When Zr2N (Pnnm) is calculated with DFT-LDA (remark: doubtful: it includes the strain energy of another functional's geometry), the energy relative to the P42/mnm phase is 0.01 meV atom⁻¹.

When zinc-blende MgS is calculated with DFT-LDA, the energy relative to the P42/mnm phase is -24.21 meV atom⁻¹.